Simulation summary

vapor-phase conversion of HfHCl3 and SiH4 into HfH2Cl2 and SiH3Cl by exchange of ligands by ωB97X-D3(BJ) → d(Hf–H) of the new bond in the first product 1.84 Å, Mayer bond order of the new Hf-H bond in the first product 0.97, first product's Hirshfeld charge on hafnium 0.69 e, length of the newly formed Si–Cl bond in the second product 2.05 Å, Mayer's bond order for the new silicon-chlorine bond in the second-listed product 1.13, Hirshfeld charge at the Si center of the second product 0.34 e